gas-phase proton-transfer reaction CoCl2 + HCOOH → Co(HCOO)Cl + HCl; ωB97X-D3(BJ); Co-Cl distance (reacting bond in the first reactant) 2.09 Å; Co-Cl Mayer bond order (reacting bond in the first reactant) 1.13; Hirshfeld charge on the Co in the first reactant 0.44 e; H-O distance (reacting bond in the second reactant) 0.97 Å; H-O Mayer bond order (reacting bond in the second reactant) 0.95